DFT results

Cs2LiLuSb2 [Ibam] / r2SCAN+rVV10 / K/μ: 2.12 / longitudinal speed of sound: 2.57 km s⁻¹ / vt: 1.38 km s⁻¹ / mean acoustic wave velocity: 1.54 km s⁻¹ / Debye temperature TD: 137 K / glass limit of κ_lat: 0.26 W/mK
MoC4O4F6 [P-1] / r2SCAN+U+rVV10 / ⟨q_Bader⟩(Mo): 1.51 e / ⟨q_Bader⟩(C): 1.86 e / ⟨q_Bader⟩(O): -1.24 e / ⟨q_Bader⟩(F): -0.67 e